Simulation summary

r2SCAN run on As₂GaIn₅P₄ (space group P1, triclinic) finished: average volume per atom = 26 Å³ per atom
MVS run on InGa3AsSb3 (space group R3m), -4.5% biaxial strain in the (0001) plane, other dimensions held finished: calculated E_gap = 0.2 eV
PBEsol run on GeV₅ (space group Cmmm, orthorhombic) finished: bulk modulus K = 198 GPa
HISS+SOC run on Mg₄PbSeTe₄ (space group I4/mmm, tetragonal) finished: average volume per atom = 27 Å³ per atom
SevenNet-l3i5 (machine-learned potential) run on BeSe₂Te₂Zn₃ (space group Pmm2, orthorhombic) finished: average volume per atom = 25 Å³ per atom
r2SCAN run on Al3BAs4 (space group Amm2) finished: crystallographic density Dx = 3.951 g cm⁻³, average nearest-neighbor distance = 2.281 Å, lattice constant a = 3.856 Å, b = 7.747 Å, c lattice constant = 11.02 Å, mean nearest-neighbor distance dNN(As) = 2.241 Å
rev-vdW-DF2 run on SrMo2SiGeC (space group P4mm) finished: DOS within ~0.4 eV of EF = 0.476 states/eV per atom
PET-MAD-S 1.6+D3(BJ) (machine-learned potential) run on Ca₂Ga₂Se₅ (space group P3̄m1, trigonal) (remark: without LO-TO splitting) finished: maximum zone-center phonon frequency (no LO-TO splitting) = 340 cm-1